gaseous Zr(hmds)2Cl2 (from the crystal with space group P212121, 4 formula units per primitive cell, hypothetical packing copied from the Ti analogue) was studied in rev-vdW-DF2, where its total dipole moment equals 3.06 D, its ⟨Zr–Cl⟩ equals 2.379 Å and its ⟨Zr–N⟩ equals 2.047 Å.
gaseous GaCl2(NH2) was studied in PBE0-D3(BJ), where its total dipole moment equals 2.56 D, its ε_HOMO equals -8.18 eV, its computed HOMO-LUMO energy gap equals 6.85 eV, its ZPE equals 73.5 kJ/mol, its S⦵(298 K) equals 339 J/(mol K) and its calculated harmonic wavenumber of the strongest IR absorption band equals 209 cm^-1.
Within scalar-relativistic r²SCAN, a pair of neutral Al and Mo atoms in vacuum (lowest state identified, negative values mean the molybdenum end is negative) is found to have a dipole moment at R = 0.5 Å of 4.13 D, a dipole moment at R = 0.6 Å of 5.22 D, a dipole moment at R = 0.7 Å of 4.25 D, a dipole moment at R = 0.8 Å of 2.88 D, a dipole moment at R = 0.9 Å of 1.75 D and a dipole moment at R = 1 Å of 1.30 D.
Within rev-vdW-DF2, gaseous Hf(C5H4Me)2Cl2 (from the crystal with space group Pnma, 4 formula units per primitive cell) is found to have a total dipole moment of 3.68 D, a ⟨Hf–Cl⟩ of 2.406 Å and a ⟨Hf–C⟩ of 2.506 Å.
gaseous RuCl3 was studied in PBE0-D3(BJ), where its total dipole moment equals 0.60 D, its ε_HOMO equals -7.97 eV, its computed HOMO-LUMO energy gap equals 3.34 eV, its ZPE equals 9.0 kJ/mol, its S⦵(298 K) equals 353 J/(mol K) and its calculated harmonic wavenumber of the strongest IR absorption band equals 434 cm^-1.
Within ωB97X-D3(BJ), gaseous CoHI(CO)3 is found to have a permanent dipole moment of 3.55 D.
Within rev-vdW-DF2, gaseous Ga2(hmds)2(C7H17N2)2H2 (C7H17N2 has SMILES CN(C)CC(C)(C)C[NH-]) (from the crystal with space group P21/c, 2 formula units per primitive cell) is found to have a total dipole moment of 0.00 D and a ⟨Ga–N⟩ of 1.980 Å.
gaseous IrH(MeCp)(SiH3) was studied in ωB97X-D3(BJ), where its permanent dipole moment equals 4.57 D.